First-principles data

Compound  Space group  Case  Theory  Result
CaW2O6  Pnma, No. 62  no spin  r2SCANh  formation energy -2.48 eV/atom
ZrTiS6  Pm, No. 6  -  r2SCAN+rVV10  electrons' distance to the next band at their edge 0.64 eV; holes' least distance to the next band, among the states near their edge 0.05 eV; hole mass in the lightest direction 0.43 mₑ; hole mass in the heaviest direction 24.24 mₑ; distance from the holes' edge to the other spin's 0.00 eV; holes' distance to the next band at their edge 0.17 eV